DFT results

zero-bias junction of FE Hf<sub>0.5</sub>Zr<sub>0.5</sub>O<sub>2</sub>(001) (Pca2_1) with O-terminated RuO<sub>2</sub>(100) on both sides, 8 cation planes thick, ordered alloy, rutile RuO2 strained to fit the film, abrupt single-domain model, polarization counted from cubic fluorite, with 1/2 O removed and 1/2 N added for each outermost cation at its top interface, polarized away from the top interface by LDA on r2SCAN+rVV10 geometries (remark: not checked against measurements; an electrode reconstructed; an energy is sensitive to spin; the reference film became distorted at an interface; includes any change in the interface's reconstruction) -> energy change from the stoichiometric interface (relative to O2 and N2 at 0 K, uncorrected) 2.61 eV per O replaced
a shorted capacitor of polar (Pca21) Hf0.5Zr0.5O2 (001) between Ti-ended TiN(111) electrodes, 8 cation planes thick, ordered alloy, rock-salt TiN strained to fit the film, abrupt single-domain model, polarization counted from cubic fluorite, with 1/2 O removed and 1/2 N added for each outermost cation at its top interface, polarized away from the top interface by LDA on r2SCAN+rVV10 geometries (remark: not checked against measurements; the film became distorted at an interface; the reference film became distorted at an interface; includes any change in the interface's reconstruction) -> energy change from the stoichiometric interface (relative to O2 and N2 at 0 K, uncorrected) 2.00 eV per O replaced